1. Lu3Ru [Pnma, #62], r2SCAN structure, axes c < a < b: hybrid DFT (HSE06) specific Sharvin conductance, (111) plane 0.176 ×10¹⁵ S/m²
2. L12 MgAg3: DFT (r2SCAN) (remark: not checked against measurements) specific Sharvin conductance, (001) plane 0.835 ×10¹⁵ S/m², specific Sharvin conductance, (110) plane 0.899 ×10¹⁵ S/m², specific Sharvin conductance, (111) plane 0.879 ×10¹⁵ S/m², ballistic conductance per area, mean over all planes 0.872 ×10¹⁵ S/m²